Computed values

With RPBE ΔSCF on r2SCAN+rVV10 geometries, we obtain for a surface Mo atom (bonded to 10 Mo, and to C of the adsorbate; 0.1 Å above the adsorbate-free surface's top heavy atom) beside intact adsorbed COS on clean Mo(110) (adsorbate coverage of 0.89 per nm²) (remark: its lab check passed, but had no case like this; partly dissociated, with a bond stretched by over 18%; at best metastable, as a reacted form is lower) a Mo 3d5/2 BE (vs. E<sub>F</sub>, one-point calibration to experiment) of 227.72 eV and a ΔBE(Mo 3d5/2) vs. the substrate peak of -0.17 eV.